Relaxed structures from a DFT study of the reaction Y-O-H* + TiCl4 → Y-O-TiCl3* + HCl (next cycle's ligand exchange; following O-H* + YCp3 → O-Y(C5H5)2* + CpH and then O-Y(C5H5)2* + H2O → O-Y(C5H5)(OH)* + CpH and then O-Y(C5H5)(OH)* + H2O → O-Y(OH)2* + CpH; the grafted Y is bonded to three O and one OH of the surface) on α-cristobalite SiO2(101) with 4.9 single silanols per nm²

They can include metastable forms, forms that only their symmetry keeps from distorting, and reference structures, such as a clean host or a free molecule. Many lattices were held, and may come from another functional. Learned potentials proposed many of the starting structures, and made any amorphous part.

A slab (3 Cl, 16 H, 66 O, 32 Si, 1 Ti and 1 Y atoms), relaxed in r2SCAN+rVV10 with the first 40 atoms held:
119
Lattice="12.8567 0 0 -2.0524 12.6918 0 0 0 27.5" pbc="T T F"
H 7.08 2.814 6
H 3.353 5.987 6
H -0.375 9.16 6
H 8.755 12.333 6
H 1.73 0.184 6.474
H 10.859 3.357 6.474
H 7.132 6.53 6.474
H 3.405 9.703 6.474
O 5.86 1.102 7.332
O 2.133 4.275 7.332
O 11.262 7.448 7.332
O 7.535 10.621 7.332
Si 6.589 2.542 7.355
Si 2.862 5.715 7.355
Si -0.866 8.888 7.355
Si 8.264 12.061 7.355
Si 2.254 0.294 7.843
O 9.266 0.518 7.774
Si 11.383 3.467 7.843
O 5.539 3.691 7.774
Si 7.656 6.64 7.843
O 1.812 6.864 7.774
Si 3.929 9.813 7.843
O 10.942 10.037 7.774
O 0 2.816 7.898
O 9.129 5.989 7.898
O 5.402 9.162 7.898
O 1.675 12.335 7.898
Si 5.232 0.017 8.345
O 2.383 1.84 8.29
Si 1.505 3.19 8.345
O 11.512 5.013 8.29
Si 10.634 6.363 8.345
O 7.785 8.186 8.29
Si 6.907 9.536 8.345
O 4.058 11.358 8.29
O 7.806 2.577 8.414
O 4.078 5.75 8.414
O 0.351 8.923 8.414
O 9.48 12.096 8.414
Si 9.108 1.723 8.845
Si 5.38 4.894 8.848
O 10.409 2.677 8.865
O 6.679 5.853 8.863
Si 1.65 8.064 8.857
O 2.953 9.021 8.864
Si 10.778 11.236 8.855
O -0.775 12.192 8.865
O 5.285 0.623 9.843
O 1.532 3.801 9.842
O 10.651 7.013 9.819
O 6.882 10.187 9.828
O 8.925 1.15 10.345
O 5.205 4.294 10.332
O 1.453 7.48 10.349
O 10.554 10.656 10.345
Si 4.488 0.421 11.225
O 0.014 2.17 11.242
O 9.138 5.386 11.22
O 1.65 11.709 11.222
Si 0.85 3.564 11.284
Si 9.958 6.784 11.251
O 5.401 8.572 11.279
Si 6.219 9.962 11.28
O 3.555 1.698 11.498
O -0.148 4.798 11.595
O 8.953 8.006 11.574
O 5.217 11.196 11.638
Si 9.386 1.415 11.872
Si 5.645 4.554 11.869
Si 1.907 7.721 11.89
Si 11.038 10.857 11.881
O -0.363 10.22 12.102
O 10.822 0.76 12.189
O 9.513 2.98 12.225
O 7.111 3.935 12.166
O 5.775 6.13 12.182
O 3.371 7.093 12.153
O 2.02 9.288 12.232
O -1.702 12.43 12.24
Si 12.385 1.116 12.379
Si 8.655 4.344 12.37
O 11.112 6.77 12.384
Si 4.915 7.482 12.392
O 7.388 9.984 12.396
Si 1.171 10.659 12.403
O 5.598 0.408 12.461
O 1.964 3.523 12.459
Si -0.409 5.923 12.734
Si 8.707 9.105 12.742
Si 4.985 12.355 12.723
O 8.266 0.69 12.8
Si 3.353 2.725 12.767
O 4.565 3.809 12.8
O 0.843 6.938 12.833
O 9.972 10.106 12.843
O 8.907 5.024 13.831
O 1.422 11.342 13.818
O -0.212 1.777 13.852
O 5.136 8.082 13.88
H 0.706 1.709 14.145
O 3.299 1.886 14.12
H 9.823 4.998 14.146
O -0.768 5.19 14.148
O 8.35 8.359 14.143
H 6.049 8.162 14.189
O 4.62 11.805 14.228
H -0.391 4.314 14.292
H 8.695 7.468 14.279
Y 4.481 0.189 14.796
H 5.314 11.572 14.865
Cl 6.497 2.277 15.441
H 2.609 1.65 16.172
O 2.88 0.771 16.474
Cl 6.621 12.284 16.724
O 3.447 12.5 16.802
Ti 6.821 0.785 17.122
H 3.127 0.825 17.404
Cl 6.647 1.696 19.13

A slab (3 Cl, 16 H, 66 O, 32 Si, 1 Ti and 1 Y atoms), relaxed in r2SCAN+rVV10 with the first 40 atoms held:
119
Lattice="12.8567 0 0 -2.0524 12.6918 0 0 0 27.5" pbc="T T F"
H 7.08 2.814 6
H 3.353 5.987 6
H -0.375 9.16 6
H 8.755 12.333 6
H 1.73 0.184 6.474
H 10.859 3.357 6.474
H 7.132 6.53 6.474
H 3.405 9.703 6.474
O 5.86 1.102 7.332
O 2.133 4.275 7.332
O 11.262 7.448 7.332
O 7.535 10.621 7.332
Si 6.589 2.542 7.355
Si 2.862 5.715 7.355
Si -0.866 8.888 7.355
Si 8.264 12.061 7.355
Si 2.254 0.294 7.843
O 9.266 0.518 7.774
Si 11.383 3.467 7.843
O 5.539 3.691 7.774
Si 7.656 6.64 7.843
O 1.812 6.864 7.774
Si 3.929 9.813 7.843
O 10.942 10.037 7.774
O 0 2.816 7.898
O 9.129 5.989 7.898
O 5.402 9.162 7.898
O 1.675 12.335 7.898
Si 5.232 0.017 8.345
O 2.383 1.84 8.29
Si 1.505 3.19 8.345
O 11.512 5.013 8.29
Si 10.634 6.363 8.345
O 7.785 8.186 8.29
Si 6.907 9.536 8.345
O 4.058 11.358 8.29
O 7.806 2.577 8.414
O 4.078 5.75 8.414
O 0.351 8.923 8.414
O 9.48 12.096 8.414
Si 9.109 1.721 8.843
Si 5.378 4.893 8.849
O 10.407 2.679 8.866
O 6.68 5.85 8.866
Si 1.651 8.065 8.857
O 2.955 9.02 8.865
Si 10.779 11.237 8.853
O -0.775 12.193 8.865
O 5.295 0.643 9.831
O 1.531 3.816 9.835
O 10.641 7.007 9.825
O 6.883 10.186 9.829
O 8.933 1.122 10.333
O 5.196 4.296 10.34
O 10.559 10.653 10.34
O 1.458 7.488 10.352
Si 4.504 0.427 11.212
O 1.674 11.711 11.195
O 0.038 2.199 11.264
Si 0.866 3.593 11.288
O 9.137 5.405 11.263
Si 9.964 6.799 11.27
O 5.441 8.551 11.289
Si 6.235 9.956 11.286
O 3.562 1.698 11.493
O -0.125 4.829 11.612
O 8.973 8.028 11.603
O 5.221 11.174 11.659
Si 9.413 1.392 11.853
Si 5.655 4.537 11.871
Si 1.922 7.74 11.889
Si 11.068 10.871 11.865
O 3.383 7.1 12.144
O -0.336 10.222 12.078
O 10.856 0.754 12.167
O 9.531 2.965 12.172
O 7.122 3.921 12.171
O 5.766 6.105 12.217
O 2.05 9.307 12.227
O -1.658 12.445 12.204
O 5.628 0.419 12.432
Si 12.416 1.121 12.383
O 2.01 3.574 12.437
Si 8.674 4.319 12.376
O 11.125 6.786 12.395
Si 4.927 7.476 12.402
O 7.408 10.001 12.397
Si 1.193 10.677 12.39
Si 5.004 12.352 12.728
O 8.3 0.67 12.792
Si 3.347 2.709 12.77
O 4.625 3.741 12.839
Si -0.39 5.953 12.75
O 0.86 6.971 12.842
Si 8.734 9.146 12.756
O 10.005 10.137 12.844
O 1.434 11.381 13.791
O -0.197 1.747 13.866
O 8.91 4.911 13.872
O 5.139 8.083 13.889
O 3.252 1.865 14.113
H 0.709 1.676 14.199
H 9.828 4.917 14.181
O -0.756 5.244 14.172
H 6.045 8.143 14.219
O 8.365 8.453 14.18
O 4.606 11.84 14.234
H 5.885 2.888 14.374
H -0.263 4.458 14.427
H 8.907 7.724 14.497
Y 4.538 0.251 14.729
O 6.096 2.064 14.837
H 5.18 11.373 14.867
H 6.678 2.256 15.591
O 3.017 12.573 16.821
Cl 5.662 10.788 16.979
Cl 7.561 1.654 17.647
Ti 4.37 12.422 17.827
Cl 3.751 12.01 19.894

A slab (3 Cl, 16 H, 66 O, 32 Si, 1 Ti and 1 Y atoms), relaxed in r2SCAN+rVV10 with the first 40 atoms held:
119
Lattice="12.8567 0 0 -2.0524 12.6918 0 0 0 27.5" pbc="T T F"
H 7.08 2.814 6
H 3.353 5.987 6
H -0.375 9.16 6
H 8.755 12.333 6
H 1.73 0.184 6.474
H 10.859 3.357 6.474
H 7.132 6.53 6.474
H 3.405 9.703 6.474
O 5.86 1.102 7.332
O 2.133 4.275 7.332
O 11.262 7.448 7.332
O 7.535 10.621 7.332
Si 6.589 2.542 7.355
Si 2.862 5.715 7.355
Si -0.866 8.888 7.355
Si 8.264 12.061 7.355
Si 2.254 0.294 7.843
O 9.266 0.518 7.774
Si 11.383 3.467 7.843
O 5.539 3.691 7.774
Si 7.656 6.64 7.843
O 1.812 6.864 7.774
Si 3.929 9.813 7.843
O 10.942 10.037 7.774
O 0 2.816 7.898
O 9.129 5.989 7.898
O 5.402 9.162 7.898
O 1.675 12.335 7.898
Si 5.232 0.017 8.345
O 2.383 1.84 8.29
Si 1.505 3.19 8.345
O 11.512 5.013 8.29
Si 10.634 6.363 8.345
O 7.785 8.186 8.29
Si 6.907 9.536 8.345
O 4.058 11.358 8.29
O 7.806 2.577 8.414
O 4.078 5.75 8.414
O 0.351 8.923 8.414
O 9.48 12.096 8.414
Si 9.105 1.722 8.849
Si 5.379 4.897 8.846
O 10.409 2.674 8.867
O 6.684 5.849 8.865
Si 1.651 8.064 8.855
O 2.954 9.02 8.865
Si 10.779 11.238 8.858
O -0.775 12.193 8.865
O 5.292 0.626 9.838
O 10.65 6.974 9.839
O 6.914 10.205 9.816
O 1.528 3.773 9.853
O 8.882 1.163 10.347
O 5.175 4.338 10.34
O 1.459 7.477 10.346
O 10.571 10.672 10.358
Si 4.505 0.414 11.222
O 5.491 8.485 11.181
Si 6.249 9.91 11.249
O 1.634 11.717 11.203
O 0.003 2.186 11.325
Si 0.872 3.559 11.313
O 9.236 5.308 11.318
Si 10.007 6.734 11.294
O 3.595 1.703 11.512
O -0.095 4.821 11.612
O 8.974 7.935 11.615
O 5.178 11.07 11.63
Si 9.361 1.329 11.883
Si 5.65 4.548 11.871
Si 1.944 7.727 11.874
Si 11.047 10.857 11.899
O 10.817 0.682 12.091
O 7.108 3.88 12.08
O 3.418 7.108 12.112
O -0.348 10.227 12.129
O 2.053 9.297 12.206
O 9.463 2.875 12.347
O 5.816 6.111 12.266
Si 4.963 7.479 12.348
O -1.715 12.417 12.314
O 5.622 0.341 12.439
Si 12.35 1.098 12.419
Si 8.638 4.266 12.403
O 11.17 6.764 12.417
O 7.407 9.936 12.375
Si 1.195 10.665 12.392
O 1.996 3.514 12.473
Si 8.724 9.069 12.747
Si 4.97 12.23 12.726
O 8.279 0.525 12.786
Si 3.384 2.724 12.784
O 4.576 3.828 12.815
Si -0.337 5.93 12.767
O 0.913 6.948 12.848
O 9.99 10.066 12.844
O 5.172 8.229 13.787
O 1.485 11.329 13.809
O 12.553 1.659 13.929
O 8.836 5.002 13.853
O 3.391 1.882 14.131
H -0.352 2.61 14.086
H 6.077 8.211 14.134
O -0.55 5.166 14.191
O 8.352 8.35 14.163
H 4.679 10.599 14.246
O 4.621 11.566 14.202
H 8.716 7.469 14.311
H 11.412 5.214 14.545
H 8.371 4.63 14.618
Y 4.549 0.253 14.764
O 6.42 1.623 14.777
H 0.067 11.947 15.452
H 1.972 0.763 15.68
O 0.425 12.681 15.976
Cl 9.167 0.883 16.183
Ti 7.167 1.814 16.245
Cl 7.321 4.014 16.662
Cl 5.611 0.586 17.422
